Computed values

When hexagonal BaY$_{4}$Si$_{3}$O$_{13}$ (P6$_{3}$) is calculated with DFT-r2SCAN, the electron density-of-states effective mass is 2.5 mₑ, the effective density of states in the conduction band at room temperature is 9.8e+19 per cm³, the E$_{CB2}$ − E$_{CB1}$ is 0.20 eV, the hole effective mass m$_{h}$* is 6.4 mₑ, the valence-band density-of-states effective mass is 10 mₑ and the effective density of states for holes at room temperature is 7.9e+20 per cm³.
When monoclinic InSn$_{3}$Cl$_{7}$ (C2/m) is calculated with r2SCAN+rVV10, the heat of formation is -1.10 eV per atom.